DFT results

At the r2SCAN level, rutile NiF2 shows a computed minimum direct band gap of 3.09 eV. In experiments on it, the band gap is 9.0 eV.